According to SG4, Ag$_{3}$PSe$_{4}$ (space group P$\bar{4}$3m) (remark: without LO-TO splitting) has a highest optical phonon frequency at Γ of 355 cm^-1.

At the MACE-MPA-0 (machine-learned potential) level, CsCl-type InPd shows a G$_{Hill}$ of 23.68 GPa, a Hill Young's modulus E$_{H}$ of 66.06 GPa, a C$_{11}$ of 116.9 GPa, a C$_{12}$ of 98.41 GPa, a C$_{44}$ of 43.61 GPa and a VRH Poisson's ratio of 0.395.

According to PET-OMAD-S (machine-learned potential), LiNbO3-type zinc metatitanate (uniaxially strained by +3.6% along [0001]) has an average volume per atom of 10.4 Å^3/atom.

At the PBEsol+D3(BJ) level, TlTeS (space group P2$_{1}$/c) (remark: doubtful: it includes the strain energy of another functional's geometry) shows an enthalpy of formation of -0.07 eV per atom.

According to SOGGA, ZnIr$_{2}$Fe (space group P4/mmm) (remark: not the ground state) has a magnetic moment of 0.40 μ_B/atom.

According to LAK, Sn$_{8}$GePb$_{7}$ (space group P$\bar{4}$) has a D(E) averaged from about 0.4 eV below to about 0.4 eV above E$_{F}$ of 0.155 states/eV per atom.

According to HSE06 hybrid DFT, MgZn5S6 (space group C222) has a calculated lowest direct band-gap energy E$_{dir}$ of 3.538 eV, a hole effective mass (harmonic mean over directions) of 0.440 m0 and a median optical transition energy of 7.605 eV.

According to GLLB-SC, dicalcium germanate (space group I4/mmm) (under 16 GPa) has a hole effective mass (harmonic mean over directions) of 1.601 m0.

According to r2SCAN meta-GGA, BaMgIn3 (space group I-4m2) (at 2 GPa) has an average volume per atom of 28.2 Å^3/atom.

According to r2SCAN+D3(BJ), HfLi$_{2}$Br$_{6}$ (space group P$\bar{3}$1m) (remark: without LO-TO splitting) has a highest optical phonon frequency at Γ of 281 cm^-1.

According to PET-OMat-S (machine-learned potential), NiCu6In (space group P-6m2) has a G$_{Hill}$ of 38.53 GPa, a Hill Young's modulus E$_{H}$ of 105.6 GPa, a C$_{11}$ of 186.2 GPa, a C$_{12}$ of 126.4 GPa, a C$_{13}$ of 93.05 GPa and a C$_{33}$ of 231.0 GPa.

According to rev-vdW-DF2, FeMnSe$_{2}$ (space group P$\bar{4}$m2) (uniaxially strained by +1.5% along [001]) has a magnetic moment of 0.77 μ_B/atom.